wurtzite AlN (P63mc), Ru on Al's site, charge +2, spin 1/2, about Cs symmetry, nucleus: Al with 4 N at 1.87 to 1.96 Å, 3.2 Å from the atom with the most spin; PBEsol on HSE06 geometries (remark: the isotropic part lacks core polarization); a_iso(²⁷Al) 6.01 MHz; ²⁷Al anisotropic hyperfine constant b (A∥ = a + 2b) 2.75 MHz